Calculations on the gas-phase reaction SiMe(NMe2)3 + H2O → SiMe(NMe2)2(OH) + HNMe2 with transition-state theory on PBE0-D3(BJ) (remark: not checked against measurements; the barrier from the reactants' complex may be much higher) yield a log10 of the pseudo-first-order rate constant in s⁻¹ at 100 Pa of co-reactant and 200 °C of -8.4, a log10 of the pseudo-first-order rate constant in s⁻¹ at 100 Pa of co-reactant and 300 °C of -6.6 and a log10 of the pseudo-first-order rate constant in s⁻¹ at 100 Pa of co-reactant and 400 °C of -5.3.
Calculations on the reaction H* + H* → H2(g) (recombinative desorption) at two neighbouring rebonded atoms at a step's foot (Ge-H and Ge-H) on otherwise Cl-terminated Si(001)-(2×1) with rebonded SB steps (periodic surface cell, 4.73 nm²) with transition-state theory on HSE06-D3(BJ)//r²SCAN+rVV10 (remark: r2SCAN+rVV10 missed its lab check on barriers; a state with two lone dangling bonds may have a lower, spin-polarized form) yield a log k (base 10, s⁻¹), 400 °C of 1.9, a log k (base 10, s⁻¹), 600 °C of 4.7, a log k (base 10, s⁻¹), 800 °C of 6.6 and a log k (base 10, s⁻¹), 1000 °C of 7.8.